Computed values

* Sn8Cd7Cu16SrS32 in I-42m, #121: r²SCANh average volume per atom 21.4 Å³ per atom